Simulation summary

r²SCAN+rVV10 gives NaMo₂O₄ (Pnma, orthorhombic) a shear modulus of 110 GPa and a Young's modulus of 274 GPa.
r2SCAN meta-GGA predicts that Pd₃Zn₄ (R3̄, rhombohedral) has a formation energy of -0.5 eV per atom.
HSE06 hybrid DFT predicts that SrMg₄SiSb₂ (R3̄m, rhombohedral) has a calculated band gap of 1.0 eV.
r²SCAN+U predicts that FeGaO₂F₂ (I4₁md, tetragonal) has a largest atomic moment of 3.86 μB, a magnetisation of 0.00 T and a lead of parallel spins over the best other order of -194 meV per magnetic atom.